Simulation summary

We ran r²SCAN molecular dynamics on a PKA on the S sublattice of MoS2 (2H, PKA with 3 Mo neighbours, 150 atoms, T = 0 K, r2SCAN+rVV10 lattice, direction [-0.18 -0.82 1 0.12], 50° from the closest bond vector, passing 0.8 Å from the Mo atom 3.9 Å ahead, one run with E_PKA = 24.8 eV) and found that its potential energy relative to the perfect crystal at 38.94 fs is 10.95 eV, its potential energy relative to the perfect crystal at 59.2 fs is 16.98 eV, its potential energy relative to the perfect crystal at 89.38 fs is 20.60 eV, its potential energy relative to the perfect crystal at 132.53 fs is 17.67 eV, its potential energy relative to the perfect crystal at 197.31 fs is 16.59 eV and its potential energy relative to the perfect crystal at 299.04 fs is 15.88 eV.
When a Ga atom (bonded to 4 O; 3.29 Å from the defect) at interstitial H (charge -1; as H on metal; nearest metals In at 1.8 Å, In at 2.1 Å, In at 3.1 Å, Ga at 3.3 Å and Ga at 3.3 Å) in amorphous In-Ga mixed oxide with a molar In-to-Ga ratio of 1:1 is calculated with r2SCAN meta-GGA (remark: not checked against measurements; a learned potential made the glass; usually not the lowest form at this charge; includes a lasting rearrangement of the glass; without the cell's charged background, about 0.2 eV higher per unit of positive charge; with the core hole its sign may differ), the initial-state Ga 1s binding energy relative to the average for gallium in the defect-free film is -0.35 eV and the initial-state Ga 1s core-level shift (CLS) from the same atom's binding energy in the pristine structure is 0.04 eV.
We ran rev-vdW-DF2 on atomic H adsorbed on Al-terminated γ-TiAl(110) precovered with 4.4 N(CH3)2 per nm² (1.37 nm² cell) and found that its shortest H–Ti bond length between adsorbate and surface is 1.89 Å and its shortest H–Al bond length between adsorbate and surface is 2.00 Å.
When a Ta atom (bonded to 5 F, and to O of the surface) of intact adsorbed TaF5 on Ir(111), with a quarter layer of O in fcc hollows (2×2) (coverage 0.98 per nm²) is calculated with r²SCAN ΔSCF on r²SCAN+rVV10 geometries (remark: not checked against measurements; a bond of the surface opens; less sure for a transition metal in a compound), the shift in Ta 4f7/2 core ionisation energy (binding energy plus adsorbate-free surface work function) relative to tantalum attached to 5 F in TaF5 gas is -4.61 eV, the Ta 4f7/2 binding-energy shift excluding final-state relaxation, with the pre-adsorption surface work function added (reference: Ta bonded to 5 F in gas-phase TaF5) is -1.52 eV and the final-state (FS) term of the Ta 4f7/2 CLS (ref. Ta bound to 5 F in TaF5 gas, adsorbate-free surface WF added) is -3.09 eV.
We ran HSE06 hybrid DFT on an interstitial carbon atom in beta-Ga2O3 (space group C2/m) (q = +4) and found that its d_NN(C–O) is 1.25 Å and its C–O distance (2nd to 3rd nearest O atoms) is 1.31 Å.
When a pair made of gallium-site manganese and an interstitial hydrogen atom in wurtzite GaN (space group P6_3mc) (charge +1, spin 2, about Cs symmetry, nucleus: H with 1 N at 1.01 Å and 1 Mn at 1.94 Å, part of the defect, 1.94 Å from the atom with the most spin) is calculated with DD-PBE0 on HSE06 geometries, the ¹H isotropic hyperfine coupling constant is -5.61 MHz, the ¹H anisotropic hyperfine constant b (A∥ = a + 2b) is 13.1 MHz and the local spin population from Voronoi analysis is 0.086 electrons.
We ran DD-PBE0 on HSE06 geometries on Si on Ga's site next to a vacancy of P in zinc-blende GaP (space group F-43m) (charge +1, spin 1/2, about Cs symmetry) (remark: this charge is never the stable one) and found that its net unpaired spin on all gallium atoms combined is 0.31 electrons, its net unpaired spin on all phosphorus atoms combined is 0.33 electrons and its net unpaired spin on all silicon atoms combined is 0.36 electrons.
When the gas-phase dissociative electron attachment e⁻ + Pt(NH2)(acac) → Pt(acac) + NH2⁻ (acac: acetylacetonato) is calculated with PBE0-D3(BJ)//ωB97X-D3(BJ) (remark: not checked against measurements), the 0 K thermochemical threshold energy is 3.06 eV.
We ran r2SCAN meta-GGA on iron diffusion by exchange with a vacancy in ZrC (space group Fm-3m) (replacing zirconium, with a zirconium-site vacancy as its partner) (remark: not checked against measurements; a lower path may be missing; activation energies built on it missed their lab check) and found that its 3D migration barrier is 4.24 eV and its energy of the highest solute–vacancy exchange transition state above the lowest-energy solute–vacancy pair is 4.04 eV.
When a Zn atom (bonded to 4 O and 1 H; to 4 O without the defect; 2.05 Å from the defect) at interstitial H (charge -1; as H on metal; nearest metals Zn at 1.6 Å, Zn at 1.9 Å, Zn at 2.1 Å, Zn at 3.0 Å and Zn at 3.1 Å) in amorphous In-Zn mixed oxide with a molar In-to-Zn ratio of 1:5 is calculated with r2SCAN meta-GGA (remark: such values missed their lab check; a learned potential made the glass; usually not the lowest form at this charge), the ⁶⁷Zn quadrupolar coupling constant C_Q is -13.4 MHz and the EFG asymmetry parameter η is 0.59.
When the reaction ZrBr4* → Zr vacancy + ZrBr4(g) at a top Zr atom (originally bonded to 6 F; already out on the surface, 6.4 Å from its lattice site) on m-ZrO2(-111) fluorinated to 18.0 F per nm² (1.33 nm² cell of a rebuilt version of the surface) is calculated with HSE06-D3(BJ)//r²SCAN+rVV10 (remark: not checked against measurements; a state may be metastable; the surface has many rebuilt forms, and lower ones may exist; the surface is metastable, as it has a lower form), the ΔE_des of the etch product is 2.39 eV.
We ran DD-RSH-CAM on Mn on Sc's site in ScAl7N8 (space group Cm) (an ordered alloy) (remark: this method missed its lab check on levels) and found that its zero-phonon line for electron capture in charge state 0 is 3.45 eV, its lattice relaxation energy for electron capture by the 0 charge state is 0.91 eV, its mean phonon energy ħω for electron capture at q = 0 is 88 meV, its Huang–Rhys factor (lower bound) for electron capture in the 0 charge state is 10.3, its classical barrier for electron capture by multiphonon emission at a center of charge 0 is 1.77 eV and its peak emission energy E_em for electron capture at charge 0 (if radiative) is 2.54 eV.
We ran harmonic transition-state theory on optB88-vdW//rev-vdW-DF2 on dissociation of adsorbed SiHCl3 into SiHCl2* and Cl* on the Co/Si-terminated (100) surface of CoSi at a Cl precoverage of 8.5 nm⁻² (supercell area of 1.17 nm²) (remark: the same calculation in rev-vdW-DF2 missed its lab check on clean surfaces' barriers; the surface itself rearranges; the saddle has no imaginary mode on a rigid slab; the layer rearranges into a higher form than its reference, and a lower one may exist) and found that its 200 °C forward rate constant, log10(k/s⁻¹) is -21.9, its 300 °C forward rate constant, log10(k/s⁻¹) is -16.2 and its 400 °C forward rate constant, log10(k/s⁻¹) is -12.2.
We ran r²SCAN on r²SCAN+rVV10 geometries on reacted Ta(NMe2)5 (split into C8H24N4Ta (on Al and N) and C2H6N (on Al)) on AlN(10-10) (clean surface) (0.59 nm⁻² coverage) (remark: other products may be lower) and found that its adsorption-induced vacuum level shift ΔE_vac (relative to the surface without adsorbate) is -1.61 eV.
We ran r²SCAN+rVV10//rev-vdW-DF2 on cleavage of SiH2Cl2* into SiH2Cl* + Cl* on a NiSi2(111) slab terminated by Si and pre-covered by 7.8 CO per nm² (supercell area of 1.15 nm²) (remark: the same calculation in rev-vdW-DF2 missed its lab check on clean surfaces' barriers; the surface itself rearranges; the layer rearranges into a lower form than its reference; an adsorbed state may be short-lived; the layer has a lower arrangement that the search missed; counts from the reactant's rearranged layer; the top may be too high, as its layer is in a higher form than the reactant's; the layer is metastable) and found that its forward activation barrier from the adsorbed reactant is 0.59 eV.
When the recoil ejection of H from the surface of rearranged form of bare monoclinic HfO2(001), then modified (added HCl: 0.9 per nm²) (T = 0 K, cell area A = 1.06 nm², E_recoil = 5.566 eV, outward and ⊥ surface, outermost H bound to 1 surface O, single trajectory) is calculated with r²SCAN molecular dynamics, the attractive force drawing H back to the surface after 1.82 fs is 5.73 eV/Å, the attractive force drawing H back to the surface after 4.69 fs is 2.24 eV/Å, the attractive force drawing H back to the surface after 9.85 fs is 0.47 eV/Å and the attractive force drawing H back to the surface after 17.45 fs is 0.06 eV/Å.
When polar orthorhombic HfO2 (space group 29) with cation-site Al at 12.5% and compensating O vacancies on 3.12% of the O sublattice ((001) epitaxial film, 0% biaxial strain, alloy modeled by one Hf28Al4O62 SQS, polarization reversal of 32 formula units along the lowest path found without constraints) is calculated with r²SCAN+rVV10 (remark: not checked against measurements; a more distorted form of the stress-free polar phase is lower), the activation barrier for ferroelectric switching is 7.6 meV per formula unit.
When the reaction P-O + HCl → P-Cl + H-O of one molecule with one P-O bond in borophosphosilicate glass with three B and two P to 14 Si (modelled as Si28B6P4O75) (at one 1.56 Å bond picked as typical, with the attacked P bonded to 4 O, and the leaving O to 1 P and 1 Si at an angle of 147° to the bond) is calculated with rev-vdW-DF2 on r²SCAN+rVV10 geometries (remark: not checked against measurements; the glass is a bond-switching model), the energy of the pre-reaction complex relative to the gas-phase molecule and the bare glass is 0.11 eV.
When germanium-site silver in cristobalite-like GeSe2 (space group I-42d) is calculated with r²SCAN+rVV10 (remark: this charge state isn't settled), the minimum Ag–Se interatomic distance in charge state +3 is 2.68 Å, the distance of the Ag atom from the lattice site, charge +3 is 1.71 Å, the minimum Ag–Se interatomic distance in charge state +2 is 2.58 Å, the distance of the Ag atom from the lattice site, charge +2 is 1.89 Å, the minimum Ag–Se interatomic distance in charge state +1 is 2.53 Å and the distance of the Ag atom from the lattice site, charge +1 is 1.75 Å.
When the band of the antisymmetric N-C stretch of CH3 bonded to N (2 modes per cell) at the reacting site after the step Si-H* + HfCp(NMe2)3 → Si-Hf(C5H5)(NMe2)2* + HNMe2 on Si(100)-(2×1), with one H on each dimer atom (1.2 nm² cell) is calculated with rev-vdW-DF2 (remark: the product may have lower forms), the intensity-weighted band centre (harmonic) is 1146 cm^-1.
When an O atom (bonded to 2 In and 1 Ga; 3.46 Å from the defect) at an O vacancy with one H 3.5 Å away (charge -1; as H on metal; the missing O was bonded to 1 In and 3 Zn; the metals nearest to the vacant site are In at 1.6 Å, In at 1.8 Å, Zn at 2.0 Å, Zn at 3.6 Å and In at 3.9 Å) in InGaZnO4 quenched into the amorphous state at 270 K ps⁻¹ is calculated with LAK on r²SCAN geometries (remark: such values missed their lab check; a learned potential made the glass; metals trap two of the electrons, and in HSE06 such forms are almost never as stable as charge +1; includes a lasting rearrangement of the glass), the C_Q(¹⁷O) is 4.27 MHz.
We ran RPBE ΔSCF on r²SCAN+rVV10 geometries on an N atom (bonded to H and 2 C, and to Mo of the surface) of intact adsorbed HNEtMe on clean Mo(110) (0.89 nm⁻² coverage) (remark: not checked against measurements) and found that its core-level N 1s binding-energy shift (relative to N bonded to H and 2 C in gaseous HNEtMe, after adding the adsorbate-free surface's work function) is -0.26 eV.
When interstitial sulfur (S_{i}) diffusion in TaC (space group Fm-3m) (resting configuration: S substitutes for C and expels it, in S2 gas at 1 bar, ideal dilute solution without compound formation) is calculated with r²SCAN + harmonic transition-state theory (remark: not checked against measurements; the small cell strains the interstitial, raising its energy; the small cell strains the saddle, raising its energy), the log10 permeability in atoms/(m·s) at 100 °C is -110.6, the log10 permeability in atoms/(m·s) at 400 °C is -53.6 and the log10 permeability in atoms/(m·s) at 800 °C is -27.1.
When an additional molybdenum atom in the amorphous TiSi2O6 matrix (q = +1, E_F = E_g/2 above the VBM, average of the lowest-energy sites of all cells) is calculated with r2SCAN meta-GGA (remark: not checked against measurements; a learned potential made the glass), the heat of solution relative to bulk Mo is 1.41 eV and the solution energy relative to an isolated Mo atom is -4.21 eV.